Computed values

Formula & Symmetry & System & Functional & Remark & Result \\
\hline
YTiSi$_2$O$_7$ & C2 & hydrogen replacing oxygen (site 2 of 4), 7.14% H & r²SCAN & - & unit-cell edge length a 6.656 Å; lattice parameter b 8.645 Å; unit-cell edge length c 4.683 Å; average nearest-neighbor distance at the doped site 1.530 Å; per-atom volume change ΔV/V$_0$ 1.553 % \\
CoPtSi & F$\bar{4}$3m & - & GGA-PBEsol & - & unit-cell edge length a 5.451 Å; D$_{calc}$ 11.57 g/cm³; average nearest-neighbor distance 2.360 Å; min. internuclear distance 2.360 Å \\
ThMn12 & I4/mmm & Fe substituting for Mn (14-fold site), 1 in 24 & GGA-PBEsol & doubtful & unit-cell edge length a 8.314 Å; unit-cell edge length c 4.513 Å \\
BaScAuTe$_3$ & Cmcm & - & r²SCAN & - & unit-cell edge length a 4.398 Å; lattice parameter b 14.89 Å; unit-cell edge length c 11.26 Å \\
HfZr$_2$NbN$_4$ & P2/m & chlorine replacing nitrogen (next to 2 Hf, 1 Nb and 3 Zr), 1 in 16 & r²SCAN & - & unit-cell edge length a 5.597 Å; lattice parameter b 3.244 Å; unit-cell edge length c 5.627 Å; average nearest-neighbor distance at the 6-coordinate dopant site 2.526 Å; per-atom volume change ΔV/V$_0$ 3.505 % \\
RbK2Ag3Sb2 & R-3m & Cd substituting for Ag, 1 in 12 & r²SCAN & - & unit-cell edge length a 6.229 Å; unit-cell edge length c 22.91 Å; average nearest-neighbor distance at the 2-coordinate dopant site 2.752 Å; per-atom volume change ΔV/V$_0$ 0.199 % \\
LiAuP$_2$ & C2/m & zinc replacing gold, 1 in 12 & r²SCAN & - & unit-cell edge length a 9.198 Å; lattice parameter b 3.258 Å; unit-cell edge length c 5.672 Å; average nearest-neighbor distance at the 2-coordinate dopant site 2.351 Å; per-atom volume change ΔV/V$_0$ -0.374 % \\
Y$_6$PtIn$_2$ & P$\bar{6}$2m & germanium replacing indium, 1 in 6 & r²SCAN & - & unit-cell edge length a 8.574 Å; unit-cell edge length c 3.915 Å; average nearest-neighbor distance at the 9-coordinate dopant site 3.171 Å; per-atom volume change ΔV/V$_0$ -1.958 % \\